Compound; Symmetry; Functional; Result
GdBrCl; R3m, no. 160; HSE06+D3; "theoretical direct band gap 1.67 eV; mass per unit volume 5.65 g/cm^3"
NaScI4; Cmcm; r2SCAN+rVV10; "mass per unit volume 3.84 g/cm^3; energy relative to competing phases 125 meV atom⁻¹; cohesive energy 3.18 eV/atom"